{"formula": "rhombohedral Be3Sr3NaB3O9F4", "sg": "R3m, rhombohedral", "case": "neutral Va(B), 46-site supercell", "xc": "HSE06 hybrid DFT", "remark": "doubtful: this method may have relaxed the cell to another structure than the given one", "calculated widest DOS gap near the Fermi level EF [eV]": 3.281, "calculated HOMO-LUMO energy gap ΔEHL [eV]": 2.125, "net μ_spin per cell [μB]": 1, "largest local magnetic moment (spin contribution) [μB]": 0.735}